LAK on r²SCAN geometries run on amorphous gallium-zinc oxide (1:5 Ga:Zn), O atom (bonded to 1 Ga and 3 Zn; 3.87 Å from the defect) at an O vacancy with one H 2.6 Å away (charge -1; as H on metal; the missing O was bonded to 1 Ga and 2 Zn; the metals nearest to the vacant site are Zn at 1.4 Å, Zn at 1.5 Å, Zn at 1.8 Å, Ga at 2.5 Å and Zn at 2.9 Å) (remark: such values missed their lab check; a learned potential made the glass; it may ionize in a larger cell; metals trap two of the electrons, and in HSE06 such forms are almost never as stable as charge +1) finished: ¹⁷O quadrupolar coupling constant C_Q = 2.92 MHz
r²SCAN with semicore states run on amorphous Ga-Zn oxide (Ga:Zn = 5:1), O atom (bonded to 2 Ga and 1 Zn at 1.82 to 1.95 Å) (the higher in coupling of 2 such), defect-free, quenched sample 8 (remark: such values missed their lab check; a learned potential made the glass) finished: ¹⁷O quadrupolar coupling constant C_Q = 5.47 MHz
LAK on r²SCAN geometries run on amorphous Ga2O3, O atom (bonded to 3 Ga at 1.86 to 1.95 Å), pristine structure from quench run 5 (remark: such values missed their lab check; a learned potential made the glass) finished: ¹⁷O quadrupolar coupling constant C_Q = 4.99 MHz
LAK on r²SCAN geometries run on amorphous gallium-zinc oxide (1:2 Ga:Zn), O atom (bonded to 1 Ga and 3 Zn; 3.38 Å from the defect) at an O vacancy (charge 0; the missing O was bonded to 3 Ga; nearest metals Ga at 1.4 Å, Ga at 1.7 Å, Ga at 2.4 Å, Zn at 3.4 Å and Zn at 3.7 Å) (remark: such values missed their lab check; a learned potential made the glass; includes a lasting rearrangement of the glass; the sign means little, as η is near 1) finished: ¹⁷O quadrupolar coupling constant C_Q = 3.20 MHz
LAK on r²SCAN geometries run on amorphous gallium-zinc oxide (2:1 Ga:Zn), O atom (bonded to 3 Ga; 3.56 Å from the defect) at an O vacancy (charge 0; the missing O was bonded to 3 Ga; nearest metals Ga at 1.4 Å, Ga at 1.6 Å, Ga at 2.0 Å, Zn at 3.4 Å and Ga at 3.5 Å) (remark: such values missed their lab check; a learned potential made the glass) finished: ¹⁷O quadrupolar coupling constant C_Q = 3.39 MHz
r²SCAN run on amorphous In-Ga oxide (In:Ga = 2:1), O atom (bonded to 3 In and 1 Ga; 3.88 Å from the defect) at interstitial H (charge -1; as a hydroxyl; nearest metals Ga at 2.3 Å, In at 2.4 Å, In at 2.5 Å, In at 2.7 Å and In at 2.8 Å) (remark: such values missed their lab check; a learned potential made the glass; it may ionize in a larger cell; metals trap two of the electrons, and in HSE06 such forms are almost never as stable as charge +1) finished: ¹⁷O quadrupolar coupling constant C_Q = 2.04 MHz, electric-field-gradient (EFG) asymmetry η = 0.85
r²SCAN run on amorphous Ga-Zn oxide (Ga:Zn = 1:1), O atom (bonded to 2 Ga and 1 Zn; 3.18 Å from the defect) at interstitial H (charge +1; as a hydroxyl; nearest metals Ga at 2.4 Å, Zn at 2.5 Å, Ga at 2.6 Å, Zn at 3.1 Å and Zn at 3.1 Å) (remark: such values missed their lab check; a learned potential made the glass; includes a lasting rearrangement of the glass) finished: ¹⁷O quadrupolar coupling constant C_Q = 5.57 MHz, electric-field-gradient (EFG) asymmetry η = 0.50
HSE06 on r²SCAN geometries run on amorphous indium-zinc oxide (2:1 In:Zn), O atom (bonded to 3 In and 1 Zn; 3.34 Å from the defect) at an O vacancy holding two H (charge +2; as one H on metal and a hydroxyl; the missing O was bonded to 4 In; nearest metals In at 2.1 Å, In at 2.3 Å, In at 2.3 Å, In at 2.7 Å and Zn at 3.7 Å) (remark: such values missed their lab check; a learned potential made the glass) finished: ¹⁷O quadrupolar coupling constant C_Q = 3.48 MHz
r²SCAN run on amorphous 1:3:6 indium-gallium-zinc oxide, O atom (neighbours Ga at 1.85 Å (which has 4 O), Ga at 1.86 Å (4 O), Zn at 1.95 Å (4 O); 3.64 Å from the defect) at an O vacancy holding two H (charge 0; as two H on metals; the missing O was bonded to 1 Ga and 3 Zn; nearest metals Ga at 1.6 Å, Zn at 2.1 Å, Zn at 2.2 Å, Zn at 2.7 Å and Zn at 3.4 Å) (remark: such values missed their lab check; a learned potential made the glass) finished: ¹⁷O quadrupolar coupling constant C_Q = 5.93 MHz, electric-field-gradient (EFG) asymmetry η = 0.23
r²SCAN run on amorphous 1:4:1 indium-gallium-zinc oxide, O atom (neighbours Ga at 1.84 Å (which has 4 O), Ga at 1.86 Å (4 O), Zn at 2.01 Å (4 O); 2.18 Å from the defect) at an O vacancy (charge +2; the missing O was bonded to 2 Ga and 1 Zn; nearest metals Ga at 2.0 Å, Ga at 2.3 Å, Ga at 2.6 Å, Zn at 2.7 Å and In at 3.4 Å) (remark: such values missed their lab check; a learned potential made the glass; includes a lasting rearrangement of the glass) finished: ¹⁷O quadrupolar coupling constant C_Q = 3.82 MHz, electric-field-gradient (EFG) asymmetry η = 0.25
LAK on r²SCAN geometries run on amorphous indium-gallium oxide (1:1 In:Ga), O atom (bonded to 1 In and 2 Ga at 1.83 to 2.16 Å), pristine structure from quench run 8 (remark: such values missed their lab check; a learned potential made the glass) finished: ¹⁷O quadrupolar coupling constant C_Q = 4.89 MHz
LAK on r²SCAN geometries run on amorphous In-Zn oxide (In:Zn = 5:1), O atom (bonded to 3 In; 3.30 Å from the defect) at an O vacancy holding one H (charge -1; as H on metal; the missing O was bonded to 3 In; nearest metals In at 1.7 Å, In at 1.9 Å, In at 2.3 Å, Zn at 3.0 Å and In at 3.8 Å) (remark: such values missed their lab check; a learned potential made the glass; it may ionize in a larger cell; metals trap two of the electrons, and in HSE06 such forms are almost never as stable as charge +1; the sign means little, as η is near 1) finished: ¹⁷O quadrupolar coupling constant C_Q = -4.32 MHz
HSE06 on r²SCAN geometries run on amorphous indium-zinc oxide (1:2 In:Zn), O atom (bonded to 1 In and 3 Zn; 3.31 Å from the defect) at an O vacancy (charge +2; the missing O was bonded to 2 In and 2 Zn; nearest metals Zn at 2.1 Å, Zn at 2.3 Å, In at 2.4 Å, In at 2.4 Å and Zn at 2.8 Å) (remark: such values missed their lab check; a learned potential made the glass; includes a lasting rearrangement of the glass) finished: ¹⁷O quadrupolar coupling constant C_Q = 3.65 MHz
r²SCAN run on amorphous In-Ga-Zn oxide (In:Ga:Zn = 3:2:1), O atom (of a hydroxyl; neighbours Ga at 2.04 Å (which has 5 O), In at 2.23 Å (6 O), In at 2.32 Å (6 O); H at 0.969 Å; 0.97 Å from the defect) at interstitial H (charge -1; as a hydroxyl; nearest metals Ga at 2.5 Å, In at 2.7 Å, In at 2.9 Å, In at 2.9 Å and In at 3.0 Å) (remark: such values missed their lab check; a learned potential made the glass; it may ionize in a larger cell; metals trap two of the electrons, and in HSE06 such forms are almost never as stable as charge +1; includes a lasting rearrangement of the glass) finished: ¹⁷O quadrupolar coupling constant C_Q = -6.73 MHz, electric-field-gradient (EFG) asymmetry η = 0.55
r²SCAN run on amorphous 3:1:1 indium-gallium-zinc oxide, O atom (bonded to 2 In and 1 Ga; 3.26 Å from the defect) at an O vacancy (charge +2; the missing O was bonded to 3 In; nearest metals In at 2.2 Å, In at 2.5 Å, In at 3.1 Å, Ga at 3.5 Å and In at 3.5 Å) (remark: such values missed their lab check; a learned potential made the glass) finished: ¹⁷O quadrupolar coupling constant C_Q = 4.40 MHz, electric-field-gradient (EFG) asymmetry η = 0.83
r²SCAN run on melt-quenched amorphous InGaZnO4 (quench rate 270 K/ps), O atom (bonded to 1 In and 2 Ga; 3.25 Å from the defect) at an O vacancy with one H 2.3 Å away (charge -1; as H on metal; the missing O was bonded to 2 In and 2 Zn; the metals nearest to the vacant site are Zn at 1.6 Å, In at 1.8 Å, Zn at 1.9 Å, In at 2.3 Å and Ga at 3.4 Å) (remark: such values missed their lab check; a learned potential made the glass; it may ionize in a larger cell; metals trap two of the electrons, and in HSE06 such forms are almost never as stable as charge +1) finished: ¹⁷O quadrupolar coupling constant C_Q = 4.58 MHz, electric-field-gradient (EFG) asymmetry η = 0.31
HSE06 on r²SCAN geometries run on amorphous In-Ga-Zn oxide (In:Ga:Zn = 2:3:1), O atom (neighbours Ga at 1.89 Å (which has 4 O), Zn at 2.02 Å (4 O), Zn at 2.04 Å (4 O), In at 2.13 Å (5 O); 2.64 Å from the defect) at an O vacancy (charge +2; the missing O was bonded to 2 In and 2 Ga; nearest metals Ga at 2.2 Å, In at 2.4 Å, In at 2.5 Å, Ga at 3.0 Å and Ga at 3.3 Å) (remark: such values missed their lab check; a learned potential made the glass) finished: ¹⁷O quadrupolar coupling constant C_Q = 3.64 MHz, electric-field-gradient (EFG) asymmetry η = 0.59
LAK on r²SCAN geometries run on amorphous In2O3, O atom (bonded to 4 In; 3.05 Å from the defect) at interstitial H (charge -1; as H on metal; nearest metals In at 1.7 Å, In at 3.1 Å, In at 3.1 Å, In at 3.2 Å and In at 3.5 Å) (remark: such values missed their lab check; a learned potential made the glass; usually not the lowest form at this charge; includes a lasting rearrangement of the glass) finished: ¹⁷O quadrupolar coupling constant C_Q = 2.31 MHz
LAK on r²SCAN geometries run on amorphous 2:1:3 indium-gallium-zinc oxide, O atom (bonded to 1 In and 3 Zn; to 2 In and 2 Zn without the defect; 2.82 Å from the defect) at interstitial H (charge -1; as a hydroxyl; nearest metals Zn at 2.5 Å, Zn at 2.6 Å, In at 2.8 Å, Ga at 3.0 Å and In at 3.2 Å) (remark: such values missed their lab check; a learned potential made the glass; it may ionize in a larger cell; metals trap two of the electrons, and in HSE06 such forms are almost never as stable as charge +1; includes a lasting rearrangement of the glass; the sign means little, as η is near 1) finished: ¹⁷O quadrupolar coupling constant C_Q = -1.27 MHz
HSE06 on r²SCAN geometries run on amorphous In-Zn oxide (In:Zn = 1:3), O atom (neighbours Zn at 1.90 Å (which has 4 O), Zn at 2.01 Å (4 O), Zn at 2.02 Å (4 O), In at 2.08 Å (5 O); 2.39 Å from the defect) at an O vacancy (charge +2; the missing O was bonded to 2 In and 2 Zn; nearest metals Zn at 2.1 Å, Zn at 2.5 Å, In at 2.5 Å, Zn at 2.9 Å and In at 2.9 Å) (remark: such values missed their lab check; a learned potential made the glass; includes a lasting rearrangement of the glass) finished: ¹⁷O quadrupolar coupling constant C_Q = -2.32 MHz, electric-field-gradient (EFG) asymmetry η = 0.20
r²SCAN run on amorphous In-Ga oxide (In:Ga = 1:2), O atom (bonded to 2 In and 1 Ga; 3.41 Å from the defect) at an O vacancy holding two H (charge +2; as one H on metal and a hydroxyl; the missing O was bonded to 2 Ga; nearest metals Ga at 1.8 Å, Ga at 2.0 Å, Ga at 2.7 Å, In at 3.3 Å and In at 3.5 Å) (remark: such values missed their lab check; a learned potential made the glass) finished: ¹⁷O quadrupolar coupling constant C_Q = 5.63 MHz, electric-field-gradient (EFG) asymmetry η = 0.33
r²SCAN run on amorphous 5:1:6 indium-gallium-zinc oxide, O atom (bonded to 2 In and 2 Zn; 3.18 Å from the defect) at an O vacancy (charge +2; the missing O was bonded to 2 In and 2 Zn; nearest metals In at 2.2 Å, Zn at 2.5 Å, Zn at 2.5 Å, Zn at 2.9 Å and Zn at 3.2 Å) (remark: such values missed their lab check; a learned potential made the glass; includes a lasting rearrangement of the glass) finished: ¹⁷O quadrupolar coupling constant C_Q = -2.43 MHz, electric-field-gradient (EFG) asymmetry η = 0.66
LAK on r²SCAN geometries run on amorphous In-Ga-Zn oxide (In:Ga:Zn = 1:2:1), O atom (bonded to 3 Ga at 1.84 to 1.98 Å), defect-free, quenched sample 5 (remark: such values missed their lab check; a learned potential made the glass) finished: ¹⁷O quadrupolar coupling constant C_Q = 5.20 MHz
HSE06 on r²SCAN geometries run on amorphous 10:1:1 indium-gallium-zinc oxide, O atom (bonded to 4 In; 3.20 Å from the defect) at an O vacancy holding two H (charge 0; as two H on metals; the missing O was bonded to 2 In and 1 Ga; nearest metals In at 1.8 Å, In at 2.1 Å, Ga at 2.9 Å, In at 3.2 Å and In at 3.5 Å) (remark: such values missed their lab check; a learned potential made the glass) finished: ¹⁷O quadrupolar coupling constant C_Q = -1.08 MHz
r²SCAN run on amorphous 1:1:2 indium-gallium-zinc oxide, O atom (bonded to 2 In and 1 Ga; to 1 In and 2 Ga without the defect; 3.15 Å from the defect) at an O vacancy (charge 0; the missing O was bonded to 1 In and 2 Zn; nearest metals Zn at 1.9 Å, Zn at 2.0 Å, Ga at 2.7 Å, In at 2.7 Å and Zn at 3.5 Å) (remark: such values missed their lab check; a learned potential made the glass) finished: ¹⁷O quadrupolar coupling constant C_Q = 4.20 MHz, electric-field-gradient (EFG) asymmetry η = 0.41
HSE06 on r²SCAN geometries run on amorphous 4:1:1 indium-gallium-zinc oxide, O atom (bonded to 1 In and 2 Zn; 2.87 Å from the defect) at an O vacancy holding two H (charge 0; as two H on metals; the missing O was bonded to 3 In and 1 Zn; nearest metals In at 2.2 Å, Zn at 2.2 Å, In at 2.3 Å, In at 2.5 Å and Ga at 3.2 Å) (remark: such values missed their lab check; a learned potential made the glass) finished: ¹⁷O quadrupolar coupling constant C_Q = 4.69 MHz
LAK on r²SCAN geometries run on amorphous In-Ga-Zn oxide (In:Ga:Zn = 2:1:1), O atom (bonded to 2 In and 1 Zn; to 3 In and 1 Zn without the defect; 2.06 Å from the defect) at interstitial H (charge +1; as a hydroxyl; nearest metals Zn at 2.6 Å, In at 2.7 Å, In at 3.0 Å, In at 3.0 Å and In at 3.0 Å) (remark: such values missed their lab check; a learned potential made the glass; includes a lasting rearrangement of the glass) finished: ¹⁷O quadrupolar coupling constant C_Q = 2.31 MHz
r²SCAN run on amorphous indium-gallium oxide (1:5 In:Ga), O atom (bonded to 3 Ga; 3.91 Å from the defect) at interstitial H (charge +1; as a hydroxyl; nearest metals Ga at 2.4 Å, In at 2.6 Å, Ga at 2.7 Å, Ga at 2.9 Å and Ga at 3.0 Å) (remark: such values missed their lab check; a learned potential made the glass) finished: ¹⁷O quadrupolar coupling constant C_Q = 6.43 MHz, electric-field-gradient (EFG) asymmetry η = 0.32
LAK on r²SCAN geometries run on amorphous In-Ga-Zn oxide (In:Ga:Zn = 2:1:2), O atom (bonded to 3 In and 1 Zn; 3.00 Å from the defect) at interstitial H (charge +1; as a hydroxyl; nearest metals Zn at 2.5 Å, In at 2.6 Å, In at 2.7 Å, Zn at 2.9 Å and In at 3.1 Å) (remark: such values missed their lab check; a learned potential made the glass; the sign means little, as η is near 1) finished: ¹⁷O quadrupolar coupling constant C_Q = 2.92 MHz
LAK on r²SCAN geometries run on amorphous 3:1:2 indium-gallium-zinc oxide, O atom (bonded to 3 In and 1 Ga; 3.52 Å from the defect) at interstitial H (charge -1; as H on metal; nearest metals Zn at 1.7 Å, In at 1.9 Å, In at 2.2 Å, In at 2.8 Å and In at 3.2 Å) (remark: such values missed their lab check; a learned potential made the glass; usually not the lowest form at this charge) finished: ¹⁷O quadrupolar coupling constant C_Q = 4.19 MHz
LAK on r²SCAN geometries run on amorphous indium-zinc oxide (1:5 In:Zn), O atom (bonded to 4 Zn at 1.92 to 2.01 Å), pristine structure from quench run 5 (remark: such values missed their lab check; a learned potential made the glass) finished: ¹⁷O quadrupolar coupling constant C_Q = 1.91 MHz
LAK on r²SCAN geometries run on amorphous indium-gallium oxide (3:1 In:Ga), O atom (bonded to 3 In; 2.64 Å from the defect) at interstitial H (charge +1; as a hydroxyl; nearest metals Ga at 2.5 Å, In at 2.6 Å, In at 2.9 Å, In at 3.0 Å and In at 3.1 Å) (remark: such values missed their lab check; a learned potential made the glass) finished: ¹⁷O quadrupolar coupling constant C_Q = 6.01 MHz